| formula | symmetry | case | lab value | theory | remark | result |
|---|---|---|---|---|---|---|
| MnFe2CoNi2 | P4mm | (1 1 0) facet, 5.2 Å film | - | GGA-PBEsol | doubtful | electron spin polarization in an energy window around E_F -33.98 % |
| Heusler FeCo2Ge | Fm-3m | - | - | r²SCAN | doubtful | electron spin polarization in an energy window around E_F 17.80 % |
| Fe2O3 | R-3c | - | ordered moment = 5 μB (α, corundum, for Fe, approximate, neutron diffraction) | GGA-PBEsol | - | electron spin polarization in an energy window around E_F -78.65 %; largest atomic spin magnetic moment 0.893 μB |
| CoAgCu4 | P4mm | (1 1 0) facet, 3.7 Å film | - | HISS | doubtful | electron spin polarization in an energy window around E_F 0.39 % |
| WZn6 | Fm-3m | Cr atom occupying a W lattice site (Cr_W), 1 in 4 | - | r²SCAN | - | electron spin polarization in an energy window around E_F -45.95 %; largest atomic spin magnetic moment 2.733 μB |
| FeZn2 | Cmcm | (001) surface, 10.5 Å film | - | r²SCAN | doubtful | electron spin polarization in an energy window around E_F -42.94 % |
| TaNbMoMn | P4mm | (1 1 0) facet, 6.6 Å film | - | r²SCAN | doubtful | electron spin polarization in an energy window around E_F -27.66 % |
| TiZnIn2 | P4/mmm | Mn atom occupying a Ti lattice site (Mn_Ti), 12.5% Mn | - | HSE12s | - | electron spin polarization in an energy window around E_F 1.61 %; largest atomic spin magnetic moment 4.432 μB |
| CaFe2SiP | I4mm | neutral vacancy on the Ca sublattice (V_Ca), 25-atom cell | - | HSEsol | - | electron spin polarization in an energy window around E_F 13.61 %; largest atomic spin magnetic moment 2.792 μB |
| CoNi3Cu2 | P4mm | (110) surface, 7.0 Å film | - | r²SCAN | doubtful | electron spin polarization in an energy window around E_F -70.60 % |
| TmPtP | P-6m2 | - | - | GGA-PBEsol | - | electron spin polarization in an energy window around E_F -82.77 %; largest atomic spin magnetic moment 1.408 μB |
| Mn3Co | Fm-3m | (1 1 0) facet, 6.0 Å film | - | r²SCAN | doubtful | electron spin polarization in an energy window around E_F -28.00 % |